Relaxed structures from a DFT study of the etch step (*O)4Si + H2O(g) → (*O)3Si(OH) + *OH (H2O breaking the Si-O back bond) on bare α-quartz SiO2(0001), closed by siloxane bridges

They can include metastable forms, forms that only their symmetry keeps from distorting, and reference structures, such as a clean host or a free molecule. Many lattices were held, and may come from another functional. Learned potentials proposed many of the starting structures, and made any amorphous part.

A slab (16 H, 78 O and 35 Si atoms), relaxed in r2SCAN+rVV10 with the first 56 atoms held:
129
Lattice="12.8783 0 0 -6.4392 11.153 0 0 0 22.5" pbc="T T F"
O 4.898 0.035 6
H 0.004 0.703 6.009
O 0.299 1.628 6
H 8.283 2.296 6.009
O 8.578 3.221 6
H 3.683 3.89 6.009
O 3.978 4.815 6
H -0.916 5.483 6.009
O -0.621 6.408 6
H 7.363 7.076 6.009
O 7.658 8.001 6
H 2.764 8.669 6.009
O 3.058 9.595 6
H -1.836 10.263 6.009
H 6.634 0.006 6.192
H 2.035 1.599 6.192
H 10.314 3.192 6.192
H 5.714 4.786 6.192
H 1.115 6.379 6.192
H -3.484 7.972 6.192
H 4.794 9.565 6.192
O 7.541 0.274 6.441
O 2.942 1.867 6.441
O -1.658 3.46 6.441
O 6.621 5.053 6.441
O 2.022 6.647 6.441
O -2.578 8.24 6.441
O 5.701 9.833 6.441
Si 4.106 0.968 7.098
Si -0.493 2.562 7.098
Si 7.786 4.155 7.098
Si 3.187 5.748 7.098
Si -1.413 7.341 7.098
Si 6.866 8.935 7.098
Si 2.267 10.528 7.098
O 9.677 0.513 7.697
O 5.077 2.107 7.697
O 0.478 3.7 7.697
O 8.757 5.293 7.697
O 4.157 6.887 7.697
O -0.442 8.48 7.697
O -5.042 10.073 7.697
O -0.869 1.538 8.291
O 7.41 3.131 8.291
O 2.81 4.724 8.291
O -1.789 6.317 8.291
O 6.49 7.911 8.291
O 1.891 9.504 8.291
O -2.709 11.097 8.291
Si 10.744 0.739 8.89
Si 6.144 2.333 8.89
Si 1.545 3.926 8.89
Si -3.054 5.519 8.89
Si 5.225 7.113 8.89
Si 0.625 8.706 8.89
Si -3.974 10.299 8.89
O 10.186 4.05 9.414
O 4.716 10.437 9.443
O 6.547 0.881 9.452
O 1.943 2.471 9.463
O 5.64 5.664 9.457
O 0.981 7.248 9.486
O -3.543 8.86 9.466
O 10.155 1.573 10.139
O 5.541 3.164 10.128
O 0.98 4.752 10.144
O -3.631 6.361 10.134
O 4.626 7.945 10.13
O 0.058 9.553 10.14
O -4.579 11.134 10.136
Si 1.885 1.477 10.722
Si 10.272 3.09 10.704
Si 5.569 4.664 10.714
Si 0.941 6.246 10.747
Si -3.614 7.858 10.722
Si 4.63 9.448 10.707
Si 0.049 11.053 10.724
H -0.469 2.898 11.363
O -1.259 3.444 11.492
O 7.736 0.291 11.679
O 0.563 1.645 11.685
O 3.118 1.813 11.702
O 4.265 4.79 11.673
O 6.837 4.972 11.666
O -0.346 6.259 11.733
O 2.202 6.621 11.69
O 7.95 7.989 11.665
O -2.358 8.181 11.691
O 3.325 9.57 11.66
O 5.886 9.793 11.665
O -1.258 11.15 11.683
O 9.101 3.317 11.794
Si 7.883 0.361 13.295
Si 0.508 1.471 13.329
Si 3.262 1.905 13.317
Si 4.24 4.627 13.296
Si 6.993 5.062 13.28
Si 2.336 6.698 13.306
Si 7.914 7.81 13.286
Si -2.231 8.266 13.31
Si 3.292 9.417 13.286
Si 6.027 9.879 13.278
Si -1.284 10.995 13.309
Si 8.978 3.056 13.39
Si -0.392 6.132 13.359
O -5.821 11.051 13.648
O 8.959 1.475 13.701
O 4.288 3.07 13.703
O 7.994 6.253 13.67
O 3.359 7.866 13.703
O -1.21 9.438 13.712
O 7.561 3.673 13.846
O 6.57 8.476 13.85
O 1.95 10.084 13.843
O 3.805 0.498 13.875
O 6.425 0.62 13.935
O -0.285 4.633 13.913
O 2.903 5.297 13.866
O 5.54 5.34 13.926
O -1.726 6.851 13.886
O 0.883 6.947 13.945
O -3.69 8.561 13.931
O 4.577 10.162 13.919
O -0.817 2.069 13.969
O 1.807 2.201 13.952
O 10.117 3.765 14.265
Si -1.216 3.511 14.609
O -1.056 3.518 16.212
H -0.196 3.696 16.598
